At the CCSD(T)//ωB97X-D3(BJ) level, the gas-phase dissociation GaMe2(SiCl3) → GaMe2 + SiCl3 (remark: not checked against measurements) shows a bond dissociation energy at 0 K of 3.18 eV. According to r2SCAN-D4//ωB97X-D3(BJ), the gas-phase dissociation Pd(MeCp)(allyl) → Pd(MeCp) + allyl (remark: not checked against measurements) has a bond dissociation energy at 0 K of 3.11 eV. According to CCSD(T)//ωB97X-D3(BJ), the gas-phase dissociation SiH3(NsBu2) → SiH3 + NsBu2 (remark: not checked against measurements) has a bond dissociation energy at 0 K of 3.71 eV. According to CCSD(T)//ωB97X-D3(BJ), the gas-phase dissociation P(SMe)3 → P(SMe)2 + SMe (remark: not checked against measurements) has a bond dissociation energy at 0 K of 2.62 eV. According to CCSD(T)//ωB97X-D3(BJ), ReCl<sub>5</sub> → ReCl<sub>4</sub> + Cl (gas phase) (remark: not checked against measurements) has a bond dissociation energy at 0 K of 2.62 eV. At the PBE0-D3(BJ)//ωB97X-D3(BJ) level, the gas-phase dissociation As(OH)(OiPr)2 → As(OH)(OiPr) + OiPr (remark: not checked against measurements) shows a bond dissociation energy at 0 K of 3.28 eV. At the CCSD(T)//ωB97X-D3(BJ) level, the gas-phase dissociation Mg(OH)(acac) → Mg(acac) + OH (acac: acetylacetonato) (remark: not checked against measurements) shows a bond dissociation energy at 0 K of 4.96 eV. According to CCSD(T)//ωB97X-D3(BJ), the gas-phase dissociation Co(CO)(NO)(NCMe) → Co(NO)(NCMe) + CO (NCMe: acetonitrile) (remark: not checked against measurements; some of this molecule's thresholds have a large triples correction) has a bond dissociation energy at 0 K of 1.38 eV. According to CCSD(T)//ωB97X-D3(BJ), the gas-phase dissociation C2F5CH2OH → C2F5 + CH2OH (parent molecule: 2,2,3,3,3-pentafluoro-1-propanol) (remark: not checked against measurements) has a bond dissociation energy at 0 K of 3.98 eV. According to ωB97M-V//ωB97X-D3(BJ), the gas-phase dissociation Hf(CF3)(NMe2)3 → Hf(CF3)(NMe2)2 + NMe2 (remark: not checked against measurements) has a bond dissociation energy at 0 K of 4.37 eV. At the B2GP-PLYP-D3(BJ)//ωB97X-D3(BJ) level, the gas-phase dissociation BMe3(thf) → BMe3 + THF (thf: tetrahydrofuran) (remark: not checked against measurements) shows a bond dissociation energy at 0 K of 0.28 eV. According to B2GP-PLYP-D3(BJ)//ωB97X-D3(BJ), the gas-phase dissociation Co(CO)(NO)(thf) → Co(CO)(thf) + NO (thf: tetrahydrofuran) (remark: not checked against measurements; spin-contaminated; an electronic state is unsure) has a bond dissociation energy at 0 K of 1.53 eV.